Calculated properties

rhombohedral AgCu7O4 (R-3m, #166) (-4.5% uniaxial deformation along [1-100], cell otherwise fixed) was studied in GGA-PBE (remark: doubtful), where its E_strained − E_unstrained equals 13.25 meV per atom. Within SevenNet-0 (machine-learned potential), Zr4TaC5 (I4/mmm) (+0.8% uniaxial strain along [100]) is found to have an E_strained − E_unstrained of 0.838 meV per atom and an applied uniaxial stress (σ > 0 for tension) of 2.646 GPa. tetragonal Bi2Ca4O (I4/mmm, #139) (uniaxial strain ε = -1.5% along [001]) was studied in PBE+D3(BJ), where its E_strained − E_unstrained equals 1.516 meV per atom and its applied uniaxial stress (σ > 0 for tension) equals -1.257 GPa. Within MACE-MPA-0 (machine-learned potential), orthorhombic CoCuSi2 (Pmc2_1, #26) ((001) in-plane biaxial strain of +2%) is found to have an E_strained − E_unstrained of 5.354 meV per atom and an average in-plane stress (σxx + σyy)/2 (tensile > 0) of 3.324 GPa. monoclinic IrPt3Si4 (Pm, #6) ((010) in-plane biaxial strain of +2.4%) was studied in PET-MAD-S 1.6 (machine-learned potential), where its E_strained − E_unstrained equals 14.47 meV per atom and its average in-plane stress (σxx + σyy)/2 (tensile > 0) equals 6.279 GPa. Within GGA-PBE, In2AlAs3 (I-4m2) (-1.2% biaxial strain in the (110) plane) is found to have an E_strained − E_unstrained of 2.034 meV per atom and an average in-plane stress (σxx + σyy)/2 (tensile > 0) of -0.999 GPa. In3Ga2AlN6 (Cm) (+0.5% uniaxial strain along [001]) was studied in SevenNet-0 (machine-learned potential), where its E_strained − E_unstrained equals 0.177 meV per atom and its applied uniaxial stress (σ > 0 for tension) equals 0.836 GPa. Within PET-OMat-S (machine-learned potential), hexagonal GeSi (P6_3mc, #186) (under +3% shear between [11-20] and [1-100]) is found to have an E_strained − E_unstrained of 3.089 meV per atom and a shearing stress (τ) of 1.521 GPa. Within PET-OMat-S (machine-learned potential), rhombohedral N7TiZr6 (R-3m, #166) ((0001) in-plane biaxial strain of +0.5%) is found to have an E_strained − E_unstrained of 0.726 meV per atom and an average in-plane stress (σxx + σyy)/2 (tensile > 0) of 1.966 GPa. Within PET-OMat-S (machine-learned potential), trigonal CdSSeZn (P3m1, #156) ((0001) in-plane biaxial strain of +2%) is found to have an E_strained − E_unstrained of 5.563 meV per atom and an average in-plane stress (σxx + σyy)/2 (tensile > 0) of 1.742 GPa. Within PET-OMat-S (machine-learned potential), T2-B2SiV5 (+2.4% uniaxial deformation along [100], cell otherwise fixed) is found to have an E_strained − E_unstrained of 8.860 meV per atom and an applied uniaxial stress (σ > 0 for tension) of 10.39 GPa. Within Stillinger-Weber (force field), a two-dimensional (2D) nanosheet of MoS3Se3W2 (εyy = +3.6%, other strain components zero, y in-plane and ⊥ shortest lattice vector) is found to have an E_strained − E_unstrained of 13.81 meV per atom and a uniaxial stress as force per unit width (positive for tension) of 3.976 N/m. Within GGA-PBE, orthorhombic BaO6PbZr2 (Pmm2, #25) ((001) in-plane biaxial strain of +3%) is found to have an E_strained − E_unstrained of 19.77 meV per atom and an average in-plane stress (σxx + σyy)/2 (tensile > 0) of 7.019 GPa. Within GGA-PBEsol, α-germanium(II) telluride (R3m, #160) ((11-20) in-plane biaxial strain of -0.5%) is found to have an E_strained − E_unstrained of 0.473 meV per atom and an average in-plane stress (σxx + σyy)/2 (tensile > 0) of -0.515 GPa. Within r²SCAN, orthorhombic CdZn9 (Amm2, #38) ((001) in-plane biaxial strain of +1.5%) (remark: doubtful) is found to have an E_strained − E_unstrained of 2.513 meV per atom. rhombohedral AlCuO6Ti2 (R3, #146) (uniaxial strain ε = -2% along [1-100]) was studied in MACE-MPA-0+D3(BJ) (machine-learned potential), where its E_strained − E_unstrained equals 2.907 meV per atom and its applied uniaxial stress (σ > 0 for tension) equals -4.648 GPa. tetragonal O8Sc2TaV (I-4, #82) ((001) in-plane biaxial strain of -1.5%) was studied in PET-MAD-S 1.6 (machine-learned potential), where its E_strained − E_unstrained equals 6.112 meV per atom and its average in-plane stress (σxx + σyy)/2 (tensile > 0) equals -6.234 GPa. Within PET-OMat-S (machine-learned potential), orthorhombic Ag5HfSn2 (Pmm2, #25) ((100) in-plane biaxial strain of +2%) is found to have an E_strained − E_unstrained of 5.846 meV per atom and an average in-plane stress (σxx + σyy)/2 (tensile > 0) of 2.259 GPa. Within r²SCAN, monoclinic Na2H3CO4F (P2_1/m, #11) ((010) in-plane biaxial strain of +1%) is found to have an E_strained − E_unstrained of 0.436 meV per atom and an average in-plane stress (σxx + σyy)/2 (tensile > 0) of 1.138 GPa. orthorhombic BaO6SnSrTi (Pmmm, #47) (uniaxial strain ε = +0.5% along [001]) was studied in rigid-ion Morse (force field), where its E_strained − E_unstrained equals 0.250 meV per atom and its applied uniaxial stress (σ > 0 for tension) equals 1.223 GPa. Within CHGNet 0.3.0 (machine-learned potential), HfTi2VO8 (Pmmm) (+5.4% shear strain between [010] and [001]) is found to have an E_strained − E_unstrained of 3.480 meV per atom and a shearing stress (τ) of 1.856 GPa. Within MEAM (force field), monoclinic Fe5Mn (P2/m, #10) ((010) in-plane biaxial strain of -0.5%) is found to have an E_strained − E_unstrained of 0.631 meV per atom and an average in-plane stress (σxx + σyy)/2 (tensile > 0) of -1.719 GPa. Within PET-OMAD-S (machine-learned potential), orthorhombic GeSi3Sn2 (Imm2, #44) ((001) in-plane biaxial strain of +0.5%) is found to have an E_strained − E_unstrained of 0.359 meV per atom and an average in-plane stress (σxx + σyy)/2 (tensile > 0) of 0.459 GPa. Within PBE+D3(BJ), tetradymite-type Sb2SeTe2 (R-3m, #166) ((0001) in-plane biaxial strain of +0.75%) is found to have an E_strained − E_unstrained of 0.781 meV per atom and an average in-plane stress (σxx + σyy)/2 (tensile > 0) of 0.570 GPa.